DFT results

free-standing (001) slab of polar orthorhombic (Pca21) HfO₂ with 6 cation layers, polar axis c, 1×2 cell, with 2 × (OH⁻ added on the positive face and H⁺ added on the negative face), doped with 1 La for Hf and 1 F for O per 52 Å² cell, dopants in the outermost cation layer at the polarization's negative face
functional: PBEsol on r2SCAN+rVV10 geometries
remark: not checked against measurements
solution energy (taking up hexagonal La2O3 and HF and giving off monoclinic HfO2 and H2O): -2.651 eV per La